| compound | case | functional | remark | Al-F distance at the transition state (a bond that the reaction forms) [Å] | O-H distance at the transition state (a bond that the reaction forms, shorter of two) [Å] | O-H distance at the transition state (a bond that the reaction forms, longer of two) [Å] | F-H distance at the transition state (a bond that the reaction breaks) [Å] | O-H distance at the transition state (a bond that the reaction breaks) [Å] |
|---|---|---|---|---|---|---|---|---|
| a-Al2O3 with F at an areal density of 7.2 × 10¹⁴ cm⁻² | etch step *AlF + *O + HF(g) + H2O(g) → *AlF-F + *O-H + H2O(g) (HF splitting its H-F bond over AlF and O, with H2O as the proton's relay), at a site with one Al whose initial F bond is 1.78 Å and whose O bonds are 1.80, 1.88, 1.88 and 1.88 Å, lateral cell area 1.11 nm² | r2SCAN+rVV10 | one patch of a glass that a learned potential made; one site of one small amorphous model; the saddle covers only a later part of the step; the surface is metastable, as it has a lower form | 1.66 | 0.96 | 0.99 | 2.43 | 1.71 |